Computed values

When zinc blende BeO (fully relaxed cell) is calculated with r²SCAN+rVV10, the effective coordination number of Be is 4.0, the average bond distance of Be to its bonded neighbors is 1.641 Å, the effective coordination number of O is 4.0 and the average bond distance of O to its bonded neighbors is 1.641 Å.